| crystal | symmetry | system | method | remark | result |
|---|---|---|---|---|---|
| TiNbAl2 | Pmmm | on the lattice of TiWAl2 | TPSS | - | density of states within about 0.2 eV of the Fermi energy 0.664 states/eV per atom; average electron speed at the Fermi level 3.859 10⁵ m/s |
| Hf3V2CN4 | R3m | - | TPSS | doubtful | density of states within about 0.2 eV of the Fermi energy 0.555 states/eV per atom; DOS spin polarization near E<sub>F</sub> 11.89 %; largest local magnetic moment (spin contribution) 1.219 μB |
| In3Pb2Se2 | R-3m | - | PW91 | - | density of states within about 0.2 eV of the Fermi energy 0.584 states/eV per atom |
| LiTiO<sub>2</sub> | No. 160 | - | DFT (PBE) | - | density of states within about 0.2 eV of the Fermi energy 0.403 states/eV per atom; average electron speed at the Fermi level 3.770 10⁵ m/s |
| HfTa<sub>2</sub>C<sub>2</sub>Si | No. 156 | - | rev-vdW-DF2 | - | density of states within about 0.2 eV of the Fermi energy 0.403 states/eV per atom |
| TaMoSe<sub>2</sub>Te<sub>2</sub> | No. 187 | -1.2% uniaxial strain along [1-100] | optB88-vdW | - | density of states within about 0.2 eV of the Fermi energy 0.578 states/eV per atom; E<sub>strain</sub> 1.371 meV per atom; uniaxial stress (tension positive) -1.478 GPa |
| GdCo<sub>3</sub>B<sub>2</sub> | No. 191 | -3% uniaxial strain along [0001] | DFT (PBEsol) | - | density of states within about 0.2 eV of the Fermi energy 0.565 states/eV per atom; DOS spin polarization near E<sub>F</sub> -0.93 %; largest local magnetic moment (spin contribution) 6.777 μB; uniaxial stress (tension positive) -6.808 GPa |
| AuTlSe<sub>2</sub> | No. 119 | -1% biaxial strain in the (001) plane | optB88-vdW | - | density of states within about 0.2 eV of the Fermi energy 0.795 states/eV per atom; average electron speed at the Fermi level 3.763 10⁵ m/s; E<sub>strain</sub> 0.427 meV per atom; average of the two in-plane principal stresses (tension taken as positive) -0.192 GPa |
| AgIn2 | C2/m | - | LAK | - | density of states within about 0.2 eV of the Fermi energy 0.283 states/eV per atom; average electron speed at the Fermi level 11.24 10⁵ m/s |
| PtNi<sub>3</sub>Ge<sub>4</sub> | No. 6 | +0.5% biaxial strain in the (100) plane | DFT (PBEsol) | - | density of states within about 0.2 eV of the Fermi energy 0.366 states/eV per atom |
| ordered VSSe<sub>0.5</sub>Te<sub>0.5</sub> | No. 156 | - | r2SCAN+rVV10 | - | density of states within about 0.2 eV of the Fermi energy 0.469 states/eV per atom; DOS spin polarization near E<sub>F</sub> 67.51 %; largest local magnetic moment (spin contribution) 1.381 μB |
| GaSbSeTe<sub>2</sub> | No. 44 | +0.5% uniaxial strain along [001] | DFT (PBEsol) | doubtful | density of states within about 0.2 eV of the Fermi energy 0.347 states/eV per atom |
| GeNiSi | No. 216 | -1% biaxial strain in the (001) plane | DFT (PBEsol) | - | density of states within about 0.2 eV of the Fermi energy 0.327 states/eV per atom; average electron speed at the Fermi level 7.510 10⁵ m/s; E<sub>strain</sub> 1.100 meV per atom; average of the two in-plane principal stresses (tension taken as positive) -1.371 GPa |
| MoReS<sub>2</sub>Se<sub>2</sub> | - | nanosheet | rSCAN | - | density of states within about 0.2 eV of the Fermi energy 0.453 states/eV per atom |
| NbWS<sub>4</sub> | No. 8 | +2.4% uniaxial strain along [001], other dimensions held | vdW-DF-C09 | - | density of states within about 0.2 eV of the Fermi energy 0.450 states/eV per atom |
| ordered W<sub>0.5</sub>Mo<sub>0.5</sub> | No. 146 | - | DFT (r2SCAN) | - | density of states within about 0.2 eV of the Fermi energy 0.423 states/eV per atom |
| tetragonal Nb<sub>4</sub>N<sub>3</sub> | - | - | DFT (PBEsol) | - | density of states within about 0.2 eV of the Fermi energy 0.384 states/eV per atom |
| Mo1 O6 Pb2 Ti1 | #123 | on the lattice of Ba2TiMoO6 | DFT (r2SCAN) | - | density of states within about 0.2 eV of the Fermi energy 0.286 states/eV per atom |
| TiTaGe<sub>2</sub> | No. 25 | +3.6% biaxial strain in the (001) plane | PBEsol+SOC | - | density of states within about 0.2 eV of the Fermi energy 0.515 states/eV per atom; average electron speed at the Fermi level 5.399 10⁵ m/s |
| CePrH<sub>4</sub> | No. 166 | - | DFT (PBEsol) | - | density of states within about 0.2 eV of the Fermi energy 2.682 states/eV per atom; DOS spin polarization near E<sub>F</sub> 83.73 %; largest local magnetic moment (spin contribution) 1.998 μB |
| WS<sub>2</sub> | - | nanosheet | DFT (PBE) | - | density of states within about 0.2 eV of the Fermi energy 0.403 states/eV per atom; mean in-plane stiffness (2D Young's modulus) 101.6 N/m |
| β-NiZn | No. 221 | - | DFT (LDA) | - | density of states within about 0.2 eV of the Fermi energy 0.546 states/eV per atom; average electron speed at the Fermi level 4.746 10⁵ m/s |
| WAs<sub>2</sub> | No. 139 | - | DFT (r2SCAN) | - | density of states within about 0.2 eV of the Fermi energy 0.607 states/eV per atom; average electron speed at the Fermi level 6.004 10⁵ m/s |
| CoNiAu2Sn4 | C2/m | -1.5% biaxial strain in the (001) plane | DFT (PBEsol) | - | density of states within about 0.2 eV of the Fermi energy 0.491 states/eV per atom; E<sub>strain</sub> 4.216 meV per atom; average of the two in-plane principal stresses (tension taken as positive) -2.380 GPa |
| WGeSi | No. 63 | +1% biaxial strain in the (010) plane | DFT (PBEsol) | doubtful | density of states within about 0.2 eV of the Fermi energy 0.146 states/eV per atom |
| Pb2Si | Imm2 | +1.5% uniaxial strain along [100], other dimensions held | DFT (PBE) | - | density of states within about 0.2 eV of the Fermi energy 0.225 states/eV per atom; E<sub>strain</sub> 1.118 meV per atom; uniaxial stress (tension positive) 0.678 GPa |
| CdSrHg<sub>2</sub> | No. 225 | - | DFT (LDA) | - | density of states within about 0.2 eV of the Fermi energy 0.436 states/eV per atom; average electron speed at the Fermi level 8.923 10⁵ m/s |
| Li<sub>2</sub>PtGa | No. 216 | -3% biaxial strain in the (110) plane | DFT (r2SCAN) | - | density of states within about 0.2 eV of the Fermi energy 0.312 states/eV per atom; average electron speed at the Fermi level 9.206 10⁵ m/s |
| W<sub>2</sub>TaSi<sub>6</sub> | No. 12 | - | LAK | - | density of states within about 0.2 eV of the Fermi energy 0.231 states/eV per atom |
| 1T-NiTe2 | P-3m1 | - | PBE+D3(BJ) | - | density of states within about 0.2 eV of the Fermi energy 0.526 states/eV per atom; average electron speed at the Fermi level 6.304 10⁵ m/s |
| Bi<sub>2</sub>MnAlO<sub>6</sub> | No. 123 | at 8 GPa | DFT (r2SCAN) | - | density of states within about 0.2 eV of the Fermi energy 0.108 states/eV per atom; DOS spin polarization near E<sub>F</sub> 37.54 %; largest local magnetic moment (spin contribution) 3.112 μB |
| MoAsI | R3m | +2% uniaxial strain along [1-100], other dimensions held | r2SCAN+rVV10 | - | density of states within about 0.2 eV of the Fermi energy 0.222 states/eV per atom; average electron speed at the Fermi level 3.363 10⁵ m/s |